Computed values

Crystal & Space group & Theory & Result \\
\hline
NaBaY(BO3)2 & R-3 & r²SCAN & mean Bader charge (Na) 0.89 e; mean Bader charge (Ba) 1.62 e; mean Bader charge (Y) 2.28 e; mean Bader charge (B) 2.40 e; mean Bader charge (O) -1.60 e \\
BaSr2Ga2Si2 & Immm & r²SCAN & mean Bader charge (Ba) 1.17 e; mean Bader charge (Sr) 1.34 e; mean Bader charge (Ga) -0.51 e; mean Bader charge (Si) -1.41 e \\
monoclinic C$_4$H$_4$BrKN$_2$O$_3$ & P2$_1$/c, No. 14 & r2SCAN+rVV10 & mean Bader charge (K) 0.90 e; mean Bader charge (C) 1.25 e; mean Bader charge (O) -1.24 e; mean Bader charge (N) -1.33 e; mean Bader charge (H) 0.31 e; mean Bader charge (Br) -0.75 e \\
CrFe2Rh & Pmm2 & r²SCAN & mean Bader charge (Cr) 0.69 e; mean Bader charge (Fe) 0.10 e; mean Bader charge (Rh) -0.89 e \\
C13H16ClN5O3PtS & P-1 & r2SCAN+rVV10 & mean Bader charge (Pt) 0.69 e; mean Bader charge (C) 0.18 e; mean Bader charge (O) -0.58 e; mean Bader charge (N) -0.77 e; mean Bader charge (H) 0.18 e; mean Bader charge (S) 0.39 e \\
orthorhombic LiPbMnO$_4$ & Imma, No. 74 & r2SCAN+U & mean Bader charge (Li) 0.91 e; mean Bader charge (Pb) 2.09 e; mean Bader charge (Mn) 1.80 e; mean Bader charge (O) -1.20 e \\
YRh4Ag & F-43m & r²SCAN & mean Bader charge (Y) 1.80 e; mean Bader charge (Rh) -0.45 e; mean Bader charge (Ag) -0.01 e \\
Er4NiGa12 & Im-3m & r²SCAN & mean Bader charge (Er) 1.44 e; mean Bader charge (Ni) -0.49 e; mean Bader charge (Ga) -0.44 e \\
tetragonal Y$_2$Pt$_9$Cu & P4/mmm, No. 123 & r²SCAN & mean Bader charge (Y) 1.80 e; mean Bader charge (Pt) -0.45 e; mean Bader charge (Cu) 0.48 e \\
orthorhombic NiPdGe$_2$ & Pmc2$_1$, No. 26 & r²SCAN & mean Bader charge (Ni) -0.14 e; mean Bader charge (Pd) -0.38 e; mean Bader charge (Ge) 0.26 e \\
MnScInS3 & Cmcm & r²SCAN & mean Bader charge (Mn) 1.12 e; mean Bader charge (Sc) 1.86 e; mean Bader charge (In) 0.72 e; mean Bader charge (S) -1.23 e \\
Ta2Ga3Al3 & P-4m2 & r²SCAN & mean Bader charge (Ta) -0.06 e; mean Bader charge (Ga) -0.64 e; mean Bader charge (Al) 0.69 e \\
NpCoBeP2 & I-4m2 & r²SCAN & mean Bader charge (Np) 1.48 e; mean Bader charge (Co) -0.08 e; mean Bader charge (Be) 1.61 e; mean Bader charge (P) -1.51 e \\
monoclinic RbSb$_2$O$_4$(PO$_4$) & C2/c, No. 15 & r²SCAN & mean Bader charge (Rb) 0.90 e; mean Bader charge (Sb) 3.14 e; mean Bader charge (P) 3.90 e; mean Bader charge (O) -1.39 e \\
La3Mg3Pd2In & P-62m & r²SCAN & mean Bader charge (La) 1.26 e; mean Bader charge (Mg) 1.24 e; mean Bader charge (Pd) -2.30 e; mean Bader charge (In) -2.91 e \\
orthorhombic Tl$_2$NiO$_4$ & Ima2, No. 46 & r2SCAN+U & mean Bader charge (Tl) 1.56 e; mean Bader charge (Ni) 1.35 e; mean Bader charge (O) -1.12 e \\
monoclinic Y$_8$Ag$_2$In & C2/m, No. 12 & r²SCAN & mean Bader charge (Y) 1.07 e; mean Bader charge (Ag) -2.87 e; mean Bader charge (In) -2.84 e \\
triclinic C$_9$H$_{20}$O$_4$S$_2$ & P-1, No. 2 & r2SCAN+rVV10 & mean Bader charge (C) -0.07 e; mean Bader charge (H) 0.06 e; mean Bader charge (O) -1.39 e; mean Bader charge (S) 2.54 e \\
Ag2AlScSe4 & No. 31 & r2SCAN+rVV10 & mean Bader charge (Ag) 0.33 e; mean Bader charge (Sc) 1.78 e; mean Bader charge (Al) 2.23 e; mean Bader charge (Se) -1.17 e \\
tetragonal Cs$_2$CaMgAs$_2$ & P-4m2, No. 115 & r2SCAN+rVV10 & mean Bader charge (Cs) 0.68 e; mean Bader charge (Ca) 1.36 e; mean Bader charge (Mg) 1.52 e; mean Bader charge (As) -2.12 e \\
cubic CsMoF$_7$ & Pa-3, No. 205 & r²SCAN & mean Bader charge (Cs) 0.97 e; mean Bader charge (Mo) 3.23 e; mean Bader charge (F) -0.60 e \\
monoclinic Ni$_8$Ge$_2$Sb & C2/m, No. 12 & r²SCAN & mean Bader charge (Ni) -0.07 e; mean Bader charge (Ge) 0.14 e; mean Bader charge (Sb) 0.26 e \\
cubic CaIrAs & P2$_1$3, No. 198 & r²SCAN & mean Bader charge (Ca) 1.44 e; mean Bader charge (Ir) -1.08 e; mean Bader charge (As) -0.36 e \\
hexagonal La$_3$AuAl$_3$Ge$_2$ & P-62m, No. 189 & r²SCAN & mean Bader charge (La) 1.36 e; mean Bader charge (Au) -2.53 e; mean Bader charge (Al) 0.54 e; mean Bader charge (Ge) -1.59 e \\
orthorhombic Hf$_2$AgAu & Pmma, No. 51 & r²SCAN & mean Bader charge (Hf) 0.91 e; mean Bader charge (Ag) -0.64 e; mean Bader charge (Au) -1.18 e \\
U$_2$NaCs$_3$S$_6$ & C2/m & r2SCAN+rVV10 & mean Bader charge (Cs) 0.79 e; mean Bader charge (Na) 0.87 e; mean Bader charge (U) 2.11 e; mean Bader charge (S) -1.24 e \\
SrCaNi8Sn4 & I422 & r²SCAN & mean Bader charge (Sr) 1.33 e; mean Bader charge (Ca) 1.39 e; mean Bader charge (Ni) -0.38 e; mean Bader charge (Sn) 0.09 e \\
Cs2RbBiCl6 & P21/c & r2SCAN+rVV10 & mean Bader charge (Cs) 0.88 e; mean Bader charge (Rb) 0.86 e; mean Bader charge (Bi) 1.77 e; mean Bader charge (Cl) -0.73 e \\
NiSb2Se4 & C2/m & r2SCAN+rVV10 & mean Bader charge (Ni) 0.69 e; mean Bader charge (Sb) 1.00 e; mean Bader charge (Se) -0.67 e \\
C7H7CaNO6 & #15 & r2SCAN+rVV10 & mean Bader charge (Ca) 1.65 e; mean Bader charge (C) 0.65 e; mean Bader charge (O) -1.29 e; mean Bader charge (N) -1.35 e; mean Bader charge (H) 0.41 e \\
rhombohedral In$_4$Bi$_3$ & R-3, No. 148 & r2SCAN+rVV10 & mean Bader charge (In) 0.27 e; mean Bader charge (Bi) -0.36 e \\
orthorhombic CaYAuSi$_3$ & Fmmm, No. 69 & r²SCAN & mean Bader charge (Ca) 1.39 e; mean Bader charge (Y) 1.75 e; mean Bader charge (Au) -1.77 e; mean Bader charge (Si) -0.45 e \\